| compound | symmetry | case | functional | remark | ΔE_sub [eV] |
|---|---|---|---|---|---|
| HfIrCoIn | F-43m | Zn substituting for Co, 1 in 8 | PBEsol | doubtful | 0.31 |
| TiSnS2Se2 | Cm | As replacing S (AsS) (site 3 of 3), site fraction 1/12 | HSE06 | doubtful: it includes the strain energy of another functional's geometry | 1.59 |
| delafossite copper aluminum oxide | R-3m | Pd replacing Cu (PdCu), site fraction 1/16 | PBEsol | - | 0.75 |
| GeSi7 | P1 | P replacing Si (PSi) (site 6 of 14), site fraction 1/28 | PBEsol | - | 0.14 |
| D024 TiPd3 | P63/mmc | Hf substituting for Ti (site 1 of 2), 1 in 12 | SevenNet-l3i5 (machine-learned potential) | - | -0.74 |
| LaRhSi | P213 | Ga replacing Si (GaSi), site fraction 1/8 | MACE-MPA-0 (machine-learned potential) | - | 0.71 |
| BeZn5S3Se3 | Cm | Br replacing S (BrS) (site 2 of 3), site fraction 1/9 | PBEsol | doubtful: it relaxed to a cell whose proportions differ from the given one's by over 8% | 1.95 |
| InPS2Se2 | P1 | Si replacing In (SiIn), site fraction 1/6 | PBEsol | - | 1.32 |
| hexagonal cesium tetrafluoroaluminate | - | Sn replacing Al (SnAl), site fraction 1/6 | PBEsol | doubtful: two programs disagree under PBEsol | 6.26 |
| B4PAsSb2 | Pmm2 | Si substituting for As, 1 in 8 | r2SCAN | doubtful | 0.37 |
| γ-tellurium dioxide | - | Se replacing O (SeO) (next to 1 Te), site fraction 1/16 | PBEsol+D3(BJ) | doubtful: it includes the strain energy of another functional's geometry | 2.67 |
| δ-strontium metasilicate | - | H replacing O (HO) (site 7 of 9), site fraction 1/18 | SevenNet-l3i5+D3(BJ) (machine-learned potential) | - | 5.70 |
| ZrTaSe4 | P-3m1 | S substituting for Se (next to 3 Ta), 1 in 16 | vdW-DF3-opt1 | - | -0.50 |
| RhSbSe | P213 | Ge replacing Sb (GeSb), site fraction 1/16 | r2SCAN | doubtful | 1.01 |
| LiScC2O6 | R-3 | B replacing C (BC), site fraction 1/8 | r²SCAN+D3(BJ) | - | -0.53 |
| luzonite (Cu3AsS4) | - | Zn replacing As (ZnAs), site fraction 1/5 | HSE06 | - | 0.73 |